Simulation summary

rev-vdW-DF2 gives CH3O adsorbed on Mo(321) already carrying 3.6 N(CH3)2 adsorbates per square nanometre (1.11 nm² cell) a net Bader charge of the adsorbate of -0.64 e, a ΔΦ (after minus before adsorption) of -0.04 eV and a highest harmonic vibrational frequency of the adsorbate of 2954 cm⁻¹.